DFT results

formula, case, theory, remark, onset of the O K-edge absorption (where the cross-section reaches 0.25 Mb) [eV], centroid of the O K-edge absorption (over 528 to 548 eV) [eV], peak energy of the O K-edge absorption (1st of 3 peaks) [eV], peak energy of the O K-edge absorption (2nd of 3 peaks) [eV], peak energy of the O K-edge absorption (3rd of 3 peaks) [eV]
"InGaZnO4 (amorphous, low density, 5.53 g/cm³)", "O atom (neighbours Ga at 1.87 Å (which has 4 O), Ga at 1.91 Å (3 O), In at 2.12 Å (5 O); 3.0 Å from the defect) at an O vacancy (charge 0; the missing O was bonded to 1 In, 1 Ga and 1 Zn; nearest metals Ga at 1.5 Å, Zn at 1.7 Å, In at 2.1 Å, Ga at 2.8 Å and Ga at 3.3 Å), spectral broadening 1 eV, measured ZnO peak used as the energy calibration standard", LAK with a full core hole on r²SCAN geometries, such values missed their lab check; a learned potential made the glass, 532.26, 538.25, 534.6, 541.6, 545.7